crystal & functional & remark & result & expt. \\
\hline
NbFeSb(110)/MgTe2O5(001) heterojunction & r²SCAN+rVV10 with HSE06 band edges & - & valence band lineup (NbFeSb measured from MgTe2O5) 0.94 eV; conduction band lineup (NbFeSb measured from MgTe2O5) -1.07 eV & - \\
Cu in contact with ZnO(10-10) & r²SCAN with HSE06 band edges & this method failed its lab check & n-type Schottky barrier height 0.34 eV; p-type Schottky barrier height 2.16 eV & Cu on ZnO: Schottky barrier for electrons = 0.45 eV (nonpolar face, vacuum-cleaved, I-V) \\